DFT results

fcc silver(001) slab, 4.1 Å film; PBE (remark: doubtful: it includes the strain energy of another functional's geometry); surface energy 0.81 J/m2; vs measured: Ag (Fm-3m): mean surface energy 1.14 J/m² (crystal-vapor)
indium gallium aluminum antimonide (InGa2Al2Sb5) (R3m), (11-20) slab, 8.9 Å film; HSEsol; electron affinity 3.84 eV